crystal	symmetry	case	method	remark	result	observed
ReMoO₆	P4/mbm, #127	-	HSEsol	-	calculated VBM–CBM gap 0.0 eV	-
LiPN₂	I4̄2d, #122	-1.5% (001) biaxial strain, out-of-plane dimension fixed	PET-MAD-S 1.6 (machine-learned potential)	-	E_strained − E_unstrained 3.746 meV per atom; mean in-plane normal stress in the tension-positive convention -4.459 GPa	-
silica	I4₁/amd, #141	4 GPa	DFT (PBEsol)	-	ε_s 9	SiO2 (phase not stated) at ambient pressure: static permittivity 3.9
Pb₃Zn₃STe₅	P3m1, #156	-	PBEsol+D3(BJ)	doubtful	directionally averaged hole effective mass (harmonic mean) 0.429 m0	-
WMoS₃Se	Cm, #8	ε_biax = +3% in the (100) plane	PBE+D3(BJ)	-	E_strained − E_unstrained 25.37 meV per atom; mean in-plane normal stress in the tension-positive convention 7.404 GPa	-
tungsten dioxide	P4₂/mnm, #136	with the lattice vectors of PbO₂	r2SCAN meta-GGA	without LO-TO splitting	highest Γ-point phonon frequency 386 cm⁻¹	-
NiCu	P6̄m2, #187	-	DFT (PBE)	doubtful	density of states within about 0.2 eV of the Fermi energy 0.817 states/eV per atom; largest local spin magnetic moment μ_spin 0.001 Bohr magnetons; spin polarization ratio near the Fermi energy -27.89 %	-
Mg₆SiO₈	P6₃mc, #186	-	DFT (PBEsol)	-	electron band mass 0.29 m0	-